First-principles data

orthorhombic NbRh₃Ta₂(100) surface [Pmma]; the study of adsorption in the RPA (on RPBE's orbitals and structures); energy of CO on one atom less that at its best other site, in the RPA: 0.69 eV